First-principles data

We ran r2SCAN+rVV10 on Fdd2 Y3Ge5(011) on Fm-3m Cu(100) and found that its W_sep is 2.32 J m⁻², its minimum interfacial distance is 2.34 Å and its work function difference (film minus the substrate) is -0.154 eV.
We ran r2SCAN+rVV10 with HSE06 band edges on the C2/c Ta2O5 (100)/Pmn2_1 Te2SO7 (110) heterojunction and found that its Ev(film) - Ev(substrate) is -0.802 eV and its Ec(film) - Ec(substrate) is -0.941 eV.
We ran r2SCAN+rVV10 on Fm-3m SrS (100) with a P6_3/mcm Y5Si3 (10-10) overlayer and found that its minimum interfacial distance is 2.77 Å and its dipole-induced potential shift at the interface is 0.477 eV.
We ran HSE06+SOC on an In0.75Al0.1875Ga0.0625As/Al0.875Ga0.125As0.125Sb0.875 heterostructure on a (001) In0.875Al0.125As substrate and found that its Ec(second layer) - Ec(first layer) is 1.06 eV, its Ev(first layer) - Ev(second layer) is -0.333 eV, its theoretical energy gap of the first layer is 0.651 eV and its theoretical energy gap of the second layer is 1.37 eV.
When R3m InGaZnO4 (11-20) with a P-3m1 Sb2Te (0001) overlayer is calculated with r2SCAN+rVV10 (remark: this method failed a lab check: work of separation), the W_sep is 0.517 J m⁻².
When the (110) facet of ZnIn2SnN4 [Pmn2_1] is calculated with r²SCAN, the E_surf is 1.37 J m⁻².
When a Sc3Si5 contact to AlAs (001) is calculated with r²SCAN, the interfacial energy per unit area (γ_int) is 0.363 J m⁻².
When ZrTa3Re4 [Im-3m] is calculated with r²SCAN, the density is 17.29 g/cm^3, the E_coh is 7.90 eV per atom and the Fermi-level density of states is 0.598 per eV per atom.